Relaxed structures from a DFT study of the reaction Sn-O-H* + ZrCl4 → Sn-O-ZrCl3* + HCl (next cycle's ligand exchange; following O-H* + SnCl4 → O-SnCl3* + HCl and then O-SnCl3* + H2O → O-SnCl2(OH)* + HCl and then O-SnCl2(OH)* + H2O → O-SnCl(OH)2* + HCl and then O-SnCl(OH)2* + H2O → O-Sn(OH)3* + HCl; the grafted Sn is bonded to one O and one OH of the surface) on α-cristobalite SiO2(101) with 4.9 single silanols per nm²

They can include metastable forms, forms that only their symmetry keeps from distorting, and reference structures, such as a clean host or a free molecule. Many lattices were held, and may come from another functional. Learned potentials proposed many of the starting structures, and made any amorphous part.

A slab (3 Cl, 17 H, 67 O, 32 Si, 1 Sn and 1 Zr atoms), relaxed in r2SCAN+rVV10 with the first 40 atoms held:
121
Lattice="12.8567 0 0 -2.0524 12.6918 0 0 0 27.5" pbc="T T F"
H 7.08 2.814 6
H 3.353 5.987 6
H -0.375 9.16 6
H 8.755 12.333 6
H 1.73 0.184 6.474
H 10.859 3.357 6.474
H 7.132 6.53 6.474
H 3.405 9.703 6.474
O 5.86 1.102 7.332
O 2.133 4.275 7.332
O 11.262 7.448 7.332
O 7.535 10.621 7.332
Si 6.589 2.542 7.355
Si 2.862 5.715 7.355
Si -0.866 8.888 7.355
Si 8.264 12.061 7.355
Si 2.254 0.294 7.843
O 9.266 0.518 7.774
Si 11.383 3.467 7.843
O 5.539 3.691 7.774
Si 7.656 6.64 7.843
O 1.812 6.864 7.774
Si 3.929 9.813 7.843
O 10.942 10.037 7.774
O 0 2.816 7.898
O 9.129 5.989 7.898
O 5.402 9.162 7.898
O 1.675 12.335 7.898
Si 5.232 0.017 8.345
O 2.383 1.84 8.29
Si 1.505 3.19 8.345
O 11.512 5.013 8.29
Si 10.634 6.363 8.345
O 7.785 8.186 8.29
Si 6.907 9.536 8.345
O 4.058 11.358 8.29
O 7.806 2.577 8.414
O 4.078 5.75 8.414
O 0.351 8.923 8.414
O 9.48 12.096 8.414
Si 1.647 8.066 8.843
Si 10.778 11.237 8.849
Si 9.104 1.717 8.855
O 10.409 2.67 8.869
Si 5.379 4.895 8.858
O 6.683 5.847 8.865
O 2.955 9.018 8.868
O -0.774 12.192 8.865
O 5.266 0.663 9.828
O 1.503 3.803 9.844
O 10.657 6.999 9.825
O 6.989 10.168 9.825
O 1.414 7.481 10.327
O 10.573 10.636 10.33
O 8.889 1.134 10.352
O 5.19 4.358 10.37
O 5.59 8.423 11.19
O 1.758 11.654 11.163
Si 4.587 0.38 11.261
O 0.098 2.135 11.312
Si 0.886 3.549 11.317
O 9.315 5.26 11.257
Si 10.043 6.711 11.286
Si 6.361 9.843 11.265
O 5.288 11.019 11.589
O 3.606 1.579 11.673
O -0.12 4.753 11.704
O 8.984 7.875 11.657
Si 1.971 7.673 11.829
Si 9.414 1.286 11.879
Si 5.697 4.526 11.903
Si 11.097 10.823 11.851
O 3.44 7.021 11.952
O -0.284 10.18 12.017
O 10.877 0.643 12.052
O 7.179 3.917 12.077
O 2.131 9.24 12.213
O -1.625 12.384 12.23
O 9.513 2.834 12.316
Si 4.951 7.45 12.32
Si 1.247 10.595 12.285
O 5.763 0.315 12.389
Si 12.41 1.045 12.388
O 2.07 3.552 12.416
Si 8.726 4.245 12.381
O 5.79 6.074 12.375
O 11.225 6.766 12.381
O 7.487 9.871 12.417
Si 5.053 12.176 12.672
O 8.368 0.461 12.831
Si 3.396 2.723 12.817
O 4.684 3.701 12.848
Si -0.311 5.927 12.804
O 0.959 6.932 12.839
Si 8.826 9.02 12.802
O 10.073 10.047 12.823
O 5.059 8.337 13.685
O 1.463 11.288 13.727
O 8.891 4.931 13.849
O 12.474 1.621 13.896
H 5.017 10.415 14.115
O 4.688 11.342 14.097
H 0.461 1.931 14.243
H 9.775 4.896 14.238
O 3.092 2.083 14.266
O -0.554 5.251 14.256
H 8.467 7.432 14.326
O 8.693 8.366 14.271
H 4.579 8.047 14.475
H 3.779 1.587 14.744
H -0.335 5.804 15.02
Sn 2.735 11.237 15.185
O 4.969 0.437 15.646
Cl 3.07 6.448 15.718
O 3.502 9.524 15.746
Cl -0.141 7.907 16.202
H 0.429 10.717 16.509
H 5.143 0.614 16.578
O 1.37 10.521 16.586
Zr 2.162 8.437 16.707
Cl 2.662 8.326 18.994

A slab (3 Cl, 17 H, 67 O, 32 Si, 1 Sn and 1 Zr atoms), relaxed in r2SCAN+rVV10 with the first 40 atoms held:
121
Lattice="12.8567 0 0 -2.0524 12.6918 0 0 0 27.5" pbc="T T F"
H 7.08 2.814 6
H 3.353 5.987 6
H -0.375 9.16 6
H 8.755 12.333 6
H 1.73 0.184 6.474
H 10.859 3.357 6.474
H 7.132 6.53 6.474
H 3.405 9.703 6.474
O 5.86 1.102 7.332
O 2.133 4.275 7.332
O 11.262 7.448 7.332
O 7.535 10.621 7.332
Si 6.589 2.542 7.355
Si 2.862 5.715 7.355
Si -0.866 8.888 7.355
Si 8.264 12.061 7.355
Si 2.254 0.294 7.843
O 9.266 0.518 7.774
Si 11.383 3.467 7.843
O 5.539 3.691 7.774
Si 7.656 6.64 7.843
O 1.812 6.864 7.774
Si 3.929 9.813 7.843
O 10.942 10.037 7.774
O 0 2.816 7.898
O 9.129 5.989 7.898
O 5.402 9.162 7.898
O 1.675 12.335 7.898
Si 5.232 0.017 8.345
O 2.383 1.84 8.29
Si 1.505 3.19 8.345
O 11.512 5.013 8.29
Si 10.634 6.363 8.345
O 7.785 8.186 8.29
Si 6.907 9.536 8.345
O 4.058 11.358 8.29
O 7.806 2.577 8.414
O 4.078 5.75 8.414
O 0.351 8.923 8.414
O 9.48 12.096 8.414
Si 5.379 4.893 8.85
Si 9.107 1.719 8.852
O 10.41 2.674 8.867
O 6.681 5.848 8.866
Si 1.65 8.064 8.852
O 2.952 9.022 8.866
Si 10.781 11.237 8.851
O -0.775 12.198 8.866
O 5.228 0.657 9.833
O 1.519 3.846 9.814
O 10.642 7.01 9.824
O 6.936 10.179 9.824
O 5.191 4.301 10.341
O 1.458 7.465 10.339
O 10.596 10.653 10.344
O 8.932 1.132 10.35
O 5.507 8.503 11.249
Si 4.592 0.407 11.294
O 0.113 2.186 11.278
Si 0.871 3.617 11.265
O 9.275 5.342 11.301
Si 10.016 6.781 11.294
Si 6.302 9.908 11.279
O 1.774 11.68 11.291
O -0.149 4.807 11.622
O 8.986 7.974 11.646
O 5.276 11.118 11.63
O 3.58 1.609 11.685
Si 9.456 1.343 11.87
Si 5.741 4.52 11.852
Si 1.987 7.661 11.858
Si -1.738 10.841 11.866
O 7.198 3.865 12.043
O 10.92 0.7 12.096
O 3.455 7.02 12.051
O -0.272 10.2 12.063
O 9.584 2.901 12.249
O 5.866 6.082 12.214
O 2.13 9.229 12.221
O -1.601 12.413 12.239
O 2.074 3.665 12.347
O 5.792 0.437 12.389
Si 12.467 1.089 12.357
Si 8.724 4.269 12.389
O 11.21 6.834 12.383
Si 4.989 7.431 12.364
O 7.46 9.952 12.402
Si 1.264 10.586 12.387
Si 3.396 2.83 12.728
Si 5.07 12.293 12.71
O 8.408 0.558 12.836
O 4.701 3.747 12.829
Si -0.354 5.948 12.765
O 0.952 6.9 12.841
Si 8.795 9.108 12.8
O 10.068 10.103 12.84
O -0.078 1.8 13.798
O 5.27 8.035 13.83
O 8.808 4.872 13.885
O 1.467 11.194 13.857
O 3.063 2.242 14.242
H 9.675 5.089 14.249
O -0.713 5.258 14.191
O 4.742 11.568 14.178
H 2.121 2.003 14.335
O 8.636 8.481 14.276
H -0.263 4.443 14.435
H 4.59 8.503 14.371
H 5.27 10.785 14.397
H 7.829 7.987 14.46
H -0.12 1.286 14.614
Sn 2.737 11.236 15.343
O 3.714 9.497 15.375
O 4.978 0.491 15.572
Cl 4.898 4.003 16.221
H 3.435 9.04 16.18
Zr 3.932 1.851 16.383
Cl 1.556 1.311 16.572
O 1.854 10.771 17.027
H 1.736 11.516 17.632
Cl 4.339 1.269 18.648

A slab (3 Cl, 17 H, 67 O, 32 Si, 1 Sn and 1 Zr atoms), relaxed in r2SCAN+rVV10 with the first 40 atoms held:
121
Lattice="12.8567 0 0 -2.0524 12.6918 0 0 0 27.5" pbc="T T F"
H 7.08 2.814 6
H 3.353 5.987 6
H -0.375 9.16 6
H 8.755 12.333 6
H 1.73 0.184 6.474
H 10.859 3.357 6.474
H 7.132 6.53 6.474
H 3.405 9.703 6.474
O 5.86 1.102 7.332
O 2.133 4.275 7.332
O 11.262 7.448 7.332
O 7.535 10.621 7.332
Si 6.589 2.542 7.355
Si 2.862 5.715 7.355
Si -0.866 8.888 7.355
Si 8.264 12.061 7.355
Si 2.254 0.294 7.843
O 9.266 0.518 7.774
Si 11.383 3.467 7.843
O 5.539 3.691 7.774
Si 7.656 6.64 7.843
O 1.812 6.864 7.774
Si 3.929 9.813 7.843
O 10.942 10.037 7.774
O 0 2.816 7.898
O 9.129 5.989 7.898
O 5.402 9.162 7.898
O 1.675 12.335 7.898
Si 5.232 0.017 8.345
O 2.383 1.84 8.29
Si 1.505 3.19 8.345
O 11.512 5.013 8.29
Si 10.634 6.363 8.345
O 7.785 8.186 8.29
Si 6.907 9.536 8.345
O 4.058 11.358 8.29
O 7.806 2.577 8.414
O 4.078 5.75 8.414
O 0.351 8.923 8.414
O 9.48 12.096 8.414
Si 1.648 8.067 8.843
Si 10.778 11.237 8.848
Si 9.104 1.717 8.854
O 10.409 2.671 8.869
Si 5.379 4.895 8.857
O 6.683 5.847 8.866
O 2.955 9.019 8.868
O -0.774 12.192 8.866
O 5.268 0.664 9.828
O 1.507 3.806 9.841
O 10.653 6.997 9.827
O 6.984 10.169 9.825
O 8.896 1.127 10.35
O 1.421 7.484 10.329
O 10.567 10.635 10.328
O 5.187 4.351 10.368
O 5.61 8.406 11.193
O 1.78 11.64 11.163
Si 4.594 0.373 11.262
O 0.115 2.128 11.308
Si 0.895 3.547 11.315
O 9.322 5.259 11.27
Si 10.049 6.71 11.294
Si 6.365 9.833 11.268
O 5.285 11 11.607
O 3.604 1.561 11.682
O -0.117 4.746 11.704
O 8.99 7.872 11.674
Si 1.981 7.668 11.832
Si -1.75 10.819 11.842
Si 9.429 1.282 11.873
Si 5.703 4.508 11.898
O 3.452 7.019 11.952
O -0.276 10.169 11.989
O 10.893 0.64 12.051
O 7.185 3.896 12.06
O 2.137 9.232 12.229
O -1.609 12.378 12.226
O 9.524 2.828 12.31
Si 4.965 7.435 12.323
Si 1.25 10.586 12.281
O 5.778 0.317 12.385
Si 12.427 1.04 12.386
O 2.086 3.556 12.406
Si 8.728 4.234 12.381
O 5.798 6.054 12.374
O 11.237 6.762 12.382
O 7.498 9.874 12.413
Si 5.063 12.174 12.672
O 8.383 0.455 12.825
Si 3.399 2.713 12.818
O 4.7 3.676 12.848
Si -0.302 5.919 12.806
O 0.97 6.921 12.838
Si 8.837 9.028 12.807
O 10.09 10.046 12.823
O 5.091 8.314 13.69
O 1.438 11.288 13.723
O 12.499 1.615 13.893
O 8.863 4.899 13.859
O 4.701 11.385 14.124
H 0.494 1.903 14.242
H 9.748 4.919 14.246
H 5.049 10.469 14.18
O 3.076 2.083 14.266
O -0.543 5.241 14.256
O 8.718 8.402 14.29
H 8.317 7.532 14.379
H 4.576 8.049 14.467
H 3.75 1.586 14.762
H -0.324 5.791 15.022
Sn 2.702 11.226 15.189
O 4.882 0.408 15.728
Cl 3.088 6.433 15.667
O 3.489 9.511 15.705
H 5.781 0.71 15.906
Cl -0.139 7.826 16.26
H 0.404 10.663 16.522
O 1.346 10.463 16.558
Zr 2.17 8.401 16.684
Cl 2.715 8.282 18.956

A slab (3 Cl, 17 H, 67 O, 32 Si, 1 Sn and 1 Zr atoms), relaxed in r2SCAN+rVV10 with the first 40 atoms held:
121
Lattice="12.8567 0 0 -2.0524 12.6918 0 0 0 27.5" pbc="T T F"
H 7.08 2.814 6
H 3.353 5.987 6
H -0.375 9.16 6
H 8.755 12.333 6
H 1.73 0.184 6.474
H 10.859 3.357 6.474
H 7.132 6.53 6.474
H 3.405 9.703 6.474
O 5.86 1.102 7.332
O 2.133 4.275 7.332
O 11.262 7.448 7.332
O 7.535 10.621 7.332
Si 6.589 2.542 7.355
Si 2.862 5.715 7.355
Si -0.866 8.888 7.355
Si 8.264 12.061 7.355
Si 2.254 0.294 7.843
O 9.266 0.518 7.774
Si 11.383 3.467 7.843
O 5.539 3.691 7.774
Si 7.656 6.64 7.843
O 1.812 6.864 7.774
Si 3.929 9.813 7.843
O 10.942 10.037 7.774
O 0 2.816 7.898
O 9.129 5.989 7.898
O 5.402 9.162 7.898
O 1.675 12.335 7.898
Si 5.232 0.017 8.345
O 2.383 1.84 8.29
Si 1.505 3.19 8.345
O 11.512 5.013 8.29
Si 10.634 6.363 8.345
O 7.785 8.186 8.29
Si 6.907 9.536 8.345
O 4.058 11.358 8.29
O 7.806 2.577 8.414
O 4.078 5.75 8.414
O 0.351 8.923 8.414
O 9.48 12.096 8.414
Si 9.103 1.719 8.85
Si 5.379 4.893 8.85
O 10.409 2.67 8.868
O 6.681 5.849 8.867
Si 1.65 8.066 8.856
O 2.955 9.02 8.867
Si 10.781 11.241 8.854
O -0.771 12.194 8.866
O 5.289 0.669 9.814
O 1.542 3.803 9.839
O 10.64 6.999 9.829
O 6.912 10.164 9.835
O 8.885 1.128 10.339
O 5.184 4.299 10.338
O 1.445 7.513 10.361
O 10.588 10.694 10.36
Si 4.601 0.363 11.228
O 1.816 11.615 11.16
O 0.065 2.151 11.255
Si 0.88 3.55 11.286
O 9.251 5.322 11.289
Si 10.011 6.753 11.297
O 5.516 8.467 11.283
Si 6.296 9.883 11.298
O 3.536 1.533 11.559
O -0.107 4.773 11.633
O 8.993 7.953 11.659
O 5.255 11.077 11.673
Si 9.415 1.324 11.856
Si 5.703 4.482 11.862
Si 1.952 7.674 11.893
Si -1.757 10.875 11.887
O 10.873 0.661 12.037
O 7.172 3.854 12.06
O 3.423 7.042 12.073
O -0.277 10.256 12.062
O 9.556 2.88 12.244
O 5.798 6.035 12.27
O 2.085 9.234 12.326
Si 1.266 10.627 12.336
O -1.635 12.435 12.32
O 5.752 0.413 12.369
Si 12.393 1.099 12.373
O 2.052 3.518 12.415
Si 8.704 4.252 12.385
O 11.205 6.776 12.385
Si 4.963 7.412 12.398
O 7.469 9.935 12.404
Si 3.395 2.679 12.694
Si 5.032 12.278 12.722
O 8.367 0.547 12.83
O 4.664 3.649 12.791
Si -0.355 5.897 12.777
Si 8.802 9.092 12.807
O 10.074 10.088 12.846
O 0.923 6.889 12.859
O 1.515 11.427 13.723
O 12.538 1.853 13.805
H 3.06 0.865 13.895
O 8.808 4.861 13.878
O 5.245 8.008 13.868
O 3.233 1.804 14.101
H 9.683 5.065 14.231
O -0.704 5.18 14.191
O 4.66 11.623 14.208
H -0.407 4.271 14.317
O 8.649 8.471 14.287
H 4.6 8.53 14.391
H 7.853 7.96 14.472
H 5.248 10.931 14.542
H 0.091 1.398 14.555
Sn 2.612 11.175 15.349
O 3.775 9.574 15.498
O 4.87 0.351 15.911
Cl 4.209 4.018 16.019
H 3.396 9.022 16.196
Cl 1.458 0.728 16.327
Zr 3.666 1.742 16.429
O 1.399 10.413 16.684
H 0.654 10.984 16.91
Cl 3.868 1.7 18.77
